Simulation summary

Within DFT-HSE06, ScRhGe (Pnma, #62) (r2SCAN structure, axes b < a < c) is found to have a ballistic conductance per unit area across the (001) plane of 0.202 ×10¹⁵ S/m², a ballistic conductance per unit area across the (100) plane of 0.181 ×10¹⁵ S/m², a ballistic conductance per unit area across the (010) plane of 0.247 ×10¹⁵ S/m², a ballistic conductance per unit area across the (110) plane of 0.229 ×10¹⁵ S/m², a ballistic conductance per unit area across the (101) plane of 0.203 ×10¹⁵ S/m² and a ballistic conductance per unit area across the (011) plane of 0.247 ×10¹⁵ S/m².
the sulfur–rhodium neutral-atom pair in isolation (lowest electronic state found, head-on collision, by centre-of-mass energy) was studied in scalar-relativistic PBE0 (remark: not checked against measurements), where its classical turning point at 1 eV equals 1.605 Å, its classical turning point at 3 eV equals 1.545 Å, its classical turning point at 10 eV equals 1.413 Å, its classical turning point at 30 eV equals 1.229 Å, its classical turning point at 100 eV equals 0.999 Å and its classical turning point at 300 eV equals 0.786 Å.
HI on the (110) surface of molybdenum precovered with 8.9 chlorine atoms per nm² (1.12 nm² cell) was studied in rev-vdW-DF2 (remark: this method missed its lab check on clean surfaces), where its binding energy to the surface (negative if bound) equals -0.20 eV.
Within LAK on r²SCAN geometries, an O atom (bonded to 3 Ga; 3.33 Å from the defect) at an O vacancy (charge +2; the missing O was bonded to 2 In and 1 Zn; nearest metals Zn at 2.0 Å, In at 2.1 Å, In at 2.3 Å, Zn at 2.7 Å and Zn at 3.1 Å) in amorphous InGaZnO4 (remark: such values missed their lab check; a learned potential made the glass) is found to have a ¹⁷O quadrupolar coupling constant C_Q of 4.28 MHz.
gaseous MoCp(CO)2(NO)⁻ (doublet, anion of: dicarbonyl(cyclopentadienyl)(nitrosyl)molybdenum) was studied in ωB97X-D3(BJ), where its Cp–Mo–N bond angle equals 122 degrees.
Within PBE0-D3(BJ)//ωB97X-D3(BJ), gas-phase OH⁺ formation via e⁻ + Mn(OH)2 → Mn(OH) + OH⁺ + 2e⁻ (remark: not checked against measurements) is found to have a thermochemical threshold at 0 K of 17.20 eV.
The reaction O-H* + HfCp2Cl2 → O-Hf(C5H5)Cl2* + CpH (HfCp2Cl2 = dichlorobis(cyclopentadienyl)hafnium) at a full inhibitor layer of bis(dimethylamino)dimethylsilane (bound by SiMe2(NMe2)2 + H* → SiC4H12N* + C2H7N; 2.1 per nm²) on non-crystalline SiO2 with 4.1 surface OH groups per square nanometer (1.45 nm² cell) was studied in r²SCAN+rVV10 (remark: one patch of a glass that a learned potential made; the slab has a lower form), where its Bader charge on the reacting O atom in the transition state equals -1.50 e, its Bader charge on the reacting H atom in the transition state equals 0.44 e, its Bader charge on the reacting Hf atom in the transition state equals 2.35 e and its Bader charge on the reacting C atom in the transition state equals -0.16 e.
A Zn atom (neighbours O at 1.97, 1.98, 2.01 and 2.04 Å; H at 1.82 Å; nearest metal Zn at 2.82 Å; 1.82 Å from the defect) at interstitial H (charge 0; as H on metal; nearest metals Zn at 1.8 Å, Zn at 1.8 Å, Zn at 2.7 Å, Zn at 2.9 Å and Zn at 2.9 Å) in amorphous oxide of Ga and Zn in the atomic ratio 1:5 was studied in LAK on r²SCAN geometries (remark: a learned potential made the glass; the isotropic part lacks core polarization; this form is never the stable one in HSE06), where its contact hyperfine coupling to the Zn-67 nucleus equals -45.4 MHz, its ⁶⁷Zn HFC tensor principal value of least magnitude equals -30.9 MHz, its ⁶⁷Zn HFC tensor principal value of intermediate magnitude equals -42.8 MHz and its ⁶⁷Zn HFC tensor principal value of greatest magnitude equals -62.6 MHz.